Simulation summary

compound	system	theory	remark	result
a-InGaZnO4 (cooling rate 3 K/ps)	96 O atoms, defect-free, quenched sample 5	r²SCAN	not checked against measurements; a learned potential made the glass	std dev of initial-state ΔBE(O 1s) over atomic sites 0.34 eV; minimum initial-state O 1s binding energy shift relative to the mean -0.87 eV; highest O 1s binding energy shift from the atoms' average in the initial-state approximation 0.79 eV
amorphous multicomponent oxide with In, Ga and Zn cations in a mole ratio of 2:2:1	98 O atoms, defect-free, quenched sample 7	r²SCAN	not checked against measurements; a learned potential made the glass	std dev of initial-state ΔBE(O 1s) over atomic sites 0.37 eV; minimum initial-state O 1s binding energy shift relative to the mean -0.79 eV; highest O 1s binding energy shift from the atoms' average in the initial-state approximation 1.21 eV
amorphous In-Zn-O with In:Zn = 2:1	96 O atoms, defect-free, quenched sample 2	r²SCAN	not checked against measurements; a learned potential made the glass	std dev of initial-state ΔBE(O 1s) over atomic sites 0.33 eV; minimum initial-state O 1s binding energy shift relative to the mean -0.87 eV; highest O 1s binding energy shift from the atoms' average in the initial-state approximation 0.72 eV
amorphous In2O3 capped with amorphous HfO2	mean line of the regular O atoms inside the amorphous In2O3 in a stack	PBEsol on HSE06 geometries	one small model of the interface	σ(ΔEB) over atoms for O 1s (initial state) 0.33 eV
MIM capacitor with TiN(001) electrodes, amorphous HfO2 and amorphous SiO2 dielectrics and 1.7 added O per nm²	mean line of the regular O atoms 3 to 5.5 Å from the metal in the amorphous HfO2 in a stack	PBEsol on r2SCAN geometries	one small model of the interface	σ(ΔEB) over atoms for O 1s (initial state) 0.29 eV
amorphous In-Ga-Zn oxide (In:Ga:Zn = 3:1:2)	96 O atoms, defect-free, quenched sample 4	r²SCAN	not checked against measurements; a learned potential made the glass	std dev of initial-state ΔBE(O 1s) over atomic sites 0.36 eV; minimum initial-state O 1s binding energy shift relative to the mean -0.93 eV; highest O 1s binding energy shift from the atoms' average in the initial-state approximation 1.11 eV
TiN(001)/a-Ta2O5/TiN(001) stack	mean line of the regular O atoms 3 to 5.5 Å from the metal in the amorphous Ta2O5 in a stack	PBEsol on r2SCAN geometries	one small model of the interface	σ(ΔEB) over atoms for O 1s (initial state) 0.31 eV
(110) silicon with a nitrided SiO2 dielectric	mean line of the regular O atoms inside the amorphous SiO2 in a stack	PBEsol on HSE06 geometries	one small model of the interface	σ(ΔEB) over atoms for O 1s (initial state) 0.14 eV